DFT results

| Formula | Space group | Method | Remark | Static dielectric constant κ |
|---|---|---|---|---|
| MgCd4Te5 | I-4 | PBEsol | doubtful | 11 |
| Mg2CuGaS4 | I-42m, No. 121 | PBEsol | - | 8 |